Simulation summary

aqueous [V(C2H6O7P2)(H2O)4]⁺ (octahedral, triplet, ligand bound by 2 phosphoryl O, protonated at alcohol O and phosphoryl O ×2; ligand, in any protonation state: 1-hydroxyethane-1,1-diphosphonate) was studied in ωB97M-V/SMD//B3LYP-D4 with no outer waters, where its lowest Wiberg bond order from V to the ligand's phosphoryl O equals 0.49, its highest Wiberg bond order from V to the ligand's phosphoryl O equals 0.54, its lowest Wiberg bond order from V to water equals 0.33 and its highest Wiberg bond order from V to water equals 0.35.